DFT results

Task: estimate the DFT (LDA) result for MgAuIn (space group F-43m).
Answer: elastic stiffness constant C44 24.19 GPa, Poisson's ratio from the Hill-averaged bulk and shear moduli 0.369, longitudinal sound velocity v_l (polycrystalline) 3.576 km/s, speed of sound (shear waves, polycrystal) 1.630 km/s and Debye temperature (elastic) 197.0 K

Q: What does DFT-PBEsol give for Ga4Al2Sb3As3 (space group P-4m2)?
A: The elastic stiffness constant C44 is 42.60 GPa, the Poisson's ratio from the Hill-averaged bulk and shear moduli is 0.259, the hardness (Vickers, empirical estimate) is 5.154 GPa, the longitudinal sound velocity v_l (polycrystalline) is 4.597 km/s, the speed of sound (shear waves, polycrystal) is 2.623 km/s and the Debye temperature (elastic) is 293.9 K.